[GGA-PBE] GeSnSe4, sheet: computed direct band gap = 0.433 eV
[Tersoff (force field)] GeSi9 (space group R3m, rhombohedral), uniaxially strained by +0.8% along [0001]: E(ε) − E(0) = 0.698 meV/atom, uniaxial normal stress (compression negative) = 1.351 GPa